{"compound": "Ba₃P₂S₈", "space_group": "#14", "method": "r2SCAN+rVV10", "shortest P–S distance [angstrom]": 2.03, "shortest Ba–S distance [angstrom]": 3.16}
{"compound": "BrCdI₂K", "space_group": "#11", "method": "r2SCAN+rVV10", "shortest Cd–Br distance [angstrom]": 2.66, "shortest Cd–I distance [angstrom]": 2.93, "shortest K–Br distance [angstrom]": 3.18}
{"compound": "CSc₂", "space_group": "#166", "method": "DFT (r2SCAN)", "shortest Sc–C distance [angstrom]": 2.28}
{"compound": "Bi₂Pt₂Sn", "space_group": "#11", "method": "r2SCAN+rVV10", "shortest Pt–Sn distance [angstrom]": 2.66, "shortest Pt–Bi distance [angstrom]": 2.73}